Simulation summary

Within PBEsol, the (110) surface plane of zinc blende ZnTe (4.3 Å film) is found to have a surface energy per unit area of 0.29 J m⁻². When it is measured, the surface energy is 0.56 J/m² ((110) face, fracture energy, fracture experiments).
The (110) surface plane of C11b CuZr2 (4.5 Å film) was studied in EAM (force field), where its surface energy per unit area equals 1.26 J m⁻².
Within PBEsol+D3, the (11-20) surface of Ca2NH [P-3m1] (5.3 Å film) (remark: doubtful: it includes the strain energy of another functional's geometry) is found to have a surface energy per unit area of 1.26 J m⁻².
Within PBE, the (100) surface plane of ordered W0.5Mo0.5 [#65] (6.4 Å film) is found to have a surface energy per unit area of 3.61 J m⁻².
The (010) surface of In2Ga2AlP5 [Cm] (6.0 Å film) was studied in r2SCAN+D4 (remark: doubtful: it includes the strain energy of another functional's geometry), where its surface energy per unit area equals 0.99 J m⁻².
The (10-10) surface plane of hexagonal Pd2Ge (17.4 Å film) was studied in r²SCAN (remark: doubtful: it includes the strain energy of another functional's geometry), where its surface energy per unit area equals 1.42 J m⁻².
The (100) surface of Ag3Sb [Pmmn] (4.9 Å film) was studied in r2SCAN+D4 (remark: doubtful: it includes the strain energy of another functional's geometry), where its surface energy per unit area equals 0.77 J m⁻².
Within WC, the (11-20) surface plane of LiNbO3-type lithium tantalate (10.4 Å film) (remark: doubtful: it includes the strain energy of another functional's geometry) is found to have a surface energy per unit area of 1.44 J m⁻².